cubic GaAs (gallium arsenide) [F-43m], Ga vacancy at the As-type core of a perfect 60-degree dislocation, Burgers vector 1/2⟨110⟩, line along ⟨110⟩, glide plane (111), core structure: glide set, with a 5/7 ring and a single period, one defect per 16.0 Å of line by HSE06 on r2SCAN geometries (remark: the same calculation in r2SCAN missed its lab check in Si; includes the potential of a charged line, which depends on the cell) => binding energy to the dislocation (positive if they attract, Fermi level 0.17 eV above the valence band) 2.60 eV, binding energy to the dislocation (positive if they attract, Fermi level 1.08 eV above the valence band) 1.26 eV
InP [F-43m], C on P's site at the P core of the 90° Shockley partial, Burgers vector 1/6⟨112⟩, line along ⟨110⟩, glide plane (111), core structure: glide set, with the double-period reconstruction, one defect per 16.7 Å of line by r2SCAN (remark: this method missed its lab check in Si; includes the potential of a charged line, which depends on the cell) => binding energy to the dislocation (positive if they attract, Fermi level 0.49 eV above the valence band) 0.58 eV, binding energy to the dislocation (positive if they attract, Fermi level 1.03 eV above the valence band) 0.58 eV
cubic SiC (silicon carbide) [F-43m], Be_Si at the Si core of the 90° Shockley partial dislocation, Burgers vector 1/6⟨112⟩, line along ⟨110⟩, glide plane (111), core structure: glide set, with the double-period reconstruction, one defect per 12.3 Å of line by HSE06 on r2SCAN geometries (remark: the same calculation in r2SCAN missed its lab check in Si) => binding energy to the dislocation (positive if they attract, Fermi level 0.64 eV above the valence band) 4.08 eV, binding energy to the dislocation (positive if they attract, Fermi level 2.23 eV above the valence band) 0.95 eV
cubic W (tungsten) [Im-3m], zinc replacing tungsten at the 71-degree mixed (1/2)⟨111⟩ dislocation, slip vector 1/2⟨111⟩ on (110), line sense along ⟨111⟩, one defect per 8.2 Å of dislocation length by RPBE on PBEsol geometries (remark: the same calculation in r2SCAN missed its lab check) => binding energy to the dislocation (positive if they attract) 0.82 eV
cubic Si (silicon) [Fd-3m], molybdenum interstitial at the 90° Shockley partial, Burgers vector 1/6⟨112⟩, line along ⟨110⟩, glide plane (111), core structure: glide set, with the single-period reconstruction, one defect per 15.4 Å of line by HSE06 on r2SCAN geometries (remark: the same calculation in r2SCAN missed its lab check; the clean core has a lower form, which was corrected for) => binding energy to the dislocation (positive if they attract, Fermi level 0.1 eV above the valence band) 0.52 eV, binding energy to the dislocation (positive if they attract, Fermi level 0.98 eV above the valence band) 0.64 eV
Ag [Fm-3m], Cr on Ag's site at the 1/2⟨110⟩ edge dislocation, Burgers vector 1/2⟨110⟩, line along ⟨112⟩, glide plane (111), one defect per 9.9 Å of line by RPBE on PBEsol geometries (remark: the same calculation in r2SCAN missed its lab check; only the best place tried, as it's hardly bound or is repelled) => binding energy to the dislocation (positive if they attract) -0.01 eV
hexagonal GaN (gallium nitride) [P6_3mc], Sn_Ga at the perfect basal screw dislocation, Burgers vector 1/3⟨11-20⟩, line along ⟨11-20⟩, core structure: shuffle set, in the middle of a six-membered ring, one defect per 12.7 Å of line by dielectric-dependent r2SCAN hybrid on r2SCAN geometries (remark: the same calculation in r2SCAN missed its lab check in Si) => binding energy to the dislocation (positive if they attract, charge +1) 0.55 eV
cubic AlAs (aluminum arsenide) [F-43m], C_As at the As core of the 90° Shockley partial dislocation, Burgers vector 1/6⟨112⟩, line along ⟨110⟩, glide plane (111), core structure: glide set, with the double-period reconstruction, one defect per 16.1 Å of line by r2SCAN (remark: this method missed its lab check in Si; includes the potential of a charged line, which depends on the cell) => binding energy to the dislocation (positive if they attract, Fermi level 0.78 eV above the valence band) 0.98 eV, binding energy to the dislocation (positive if they attract, Fermi level 1.18 eV above the valence band) 0.98 eV
Nb [Im-3m], Pt on Nb's site at the 1/2⟨111⟩ screw dislocation, Burgers vector 1/2⟨111⟩, line along ⟨111⟩, one defect per 8.5 Å of line by RPBE on PBEsol geometries (remark: the same calculation in r2SCAN missed its lab check in other metals; only the best place tried, as it's hardly bound or is repelled) => binding energy to the dislocation (positive if they attract) -0.08 eV
cubic Pt (platinum) [Fm-3m], substitutional Nb on the Pt site at the 1/2⟨110⟩ 60° dislocation, slip vector 1/2⟨110⟩ on (111), line sense along ⟨110⟩, one defect per 8.3 Å of dislocation length by PBEsol (remark: the same calculation in r2SCAN missed its lab check in other metals) => binding energy to the dislocation (positive if they attract) 0.11 eV
GaP [F-43m], Si on P's site at the P core of the 90° Shockley partial, Burgers vector 1/6⟨112⟩, line along ⟨110⟩, glide plane (111), core structure: glide set, with the double-period reconstruction, one defect per 15.4 Å of line by HSE06 on r2SCAN geometries (remark: the same calculation in r2SCAN missed its lab check in Si; includes the potential of a charged line, which depends on the cell) => binding energy to the dislocation (positive if they attract, Fermi level 0.52 eV above the valence band) 1.26 eV, binding energy to the dislocation (positive if they attract, Fermi level 1.48 eV above the valence band) 1.26 eV
ZnO [P63mc], Zn vacancy at the perfect basal screw dislocation, Burgers vector 1/3⟨11-20⟩, line along ⟨11-20⟩, core structure: shuffle set, in the middle of a six-membered ring, one defect per 12.9 Å of line by HSE06 on r2SCAN geometries (remark: the same calculation in r2SCAN missed its lab check in Si) => binding energy to the dislocation (positive if they attract, Fermi level 0.03 eV above the valence band) 1.22 eV, binding energy to the dislocation (positive if they attract, Fermi level 2.46 eV above the valence band) 1.00 eV